film of TiSi (110) on BaAg5 (11-21) by r²SCAN+rVV10 → interfacial work of separation 1.76 J m⁻², closest atomic contact across the interface 2.54 Å, work function of the film minus that of the substrate 0.767 eV
R-3m KYS2(10-14) on Fm-3m ThO2(110), fit 2 by r²SCAN+rVV10 → interfacial work of separation 1.23 J m⁻², closest atomic contact across the interface 2.24 Å, interfacial dipole 1.18 eV